gaseous MoOCl(NH2) (name: amidochlorooxomolybdenum) was studied in ωB97M-V//ωB97X-D3(BJ) (remark: a ground state's spin is unsure), where its contribution of molybdenum 4d atomic orbitals to the molecular orbital that loses an electron on vertical ionization equals 60 %, its contribution of nitrogen 2p atomic orbitals to the molecular orbital that loses an electron on vertical ionization equals 20 %, its contribution of chlorine 3p atomic orbitals to the molecular orbital that loses an electron on vertical ionization equals 12 % and its hole-orbital RMS radius (vertical ionisation) equals 1.6 Å.
A gain peak (mostly the bend of OH bonded to two Al and Hf) in the infrared difference spectrum (after less before, reacting groups only, field normal to the surface, 20 cm-1 line width) of the step O-H* + HfCl4 → O-HfCl3* + HCl on hydroxyl-terminated α-Al₂O₃(0001) (15.3 μ-OH/nm²) (1.4 nm² surface cell) was studied in r2SCAN+rVV10 (remark: such values missed their lab check in r2SCAN+rVV10; the product may have lower forms), where its wave number (harmonic) equals 1108 1/cm.
Within r2SCAN+rVV10, the reaction Mg(C5H5)2(g) + H* → MgC5H5* + C5H6(g) (exchange with a surface group; the molecule's C atom bonds to the surface group's H atom, and the rest of the molecule stays on the surface) at a surface P atom on H-passivated In₀.₅Ga₀.₅P(001) with a 2×2 reconstruction (one H per dimer, 1.28 nm² cell) (remark: one random arrangement of the alloy) is found to have a ΔE_ZPE of the intrinsic activation barrier (adsorbed state → TS) of -0.09 eV, a change in the transition-state energy on including ZPE, versus separated reactants of -0.09 eV, a change in zero-point energy on adsorption, before reaction of 0.00 eV and a zero-point vibrational energy (ZPVE) correction to the reaction energy between separated reactants and separated products of 0.02 eV.
Within r2SCAN meta-GGA, a substitutional iron atom (Fe_{Ge}) in Ge-I (net magnetization 2 μB (q = 0), 3 μB (q = -1), metastable geometry for q = -1) (remark: the spin is unsure; may be a broken-symmetry spin state; a lower electronic state was found; depends on the cell's size; the carrier changes its orbital on the way; from an extrapolated curve; such barriers missed their lab check, and real ones can be far lower) is found to have an E_b,n (classical, CC diagram, q = 0 before capture) of 0.19 eV and a classical barrier for hole capture at charge state -1 (configuration-coordinate diagram) of 0.05 eV.
the gas-phase reaction W((CH3)3CN)2(N(CH3)2)2 → W(CH3C(CH3)N)((CH3)3CN)(N(CH3)2)2 + CH3 was studied in a collision-limit estimate on ωB97M-V//PBE0-D3(BJ) with Lindemann falloff (remark: not checked against measurements), where its log k upper limit (base 10, k in s⁻¹) at 300 °C and 100 Pa N₂ equals -6.7.
Within DFT (PBEsol), the extrinsic stacking fault on (1 1 1) with displacement vector 1/6[1 1 -2] on each of two planes in fcc Rh (remark: not checked against measurements) is found to have a stacking fault energy of 0.214 J/m².
Within r2SCAN on r2SCAN+rVV10 geometries, a C atom (in a molecule with no bond to the surface; bonded to 2 H and 2 C; one of 2 alike) of intact adsorbed Ru(EtCp)2 on clean NiAl(110) (surface coverage 1.08 nm⁻²) is found to have a ground-state Bader charge of C of 0.05 e.
the isolated neutral Zr–Hg diatomic system (lowest-energy spin-unrestricted solution found) was studied in scalar-relativistic Hartree-Fock (remark: unlike r2SCAN's), where its N_α − N_β at R = 0.35 Å equals 2, its N_α − N_β at R = 0.4 Å equals 6, its N_α − N_β at R = 0.45 Å equals 4 and its N_α − N_β at R = 0.9 Å equals 4.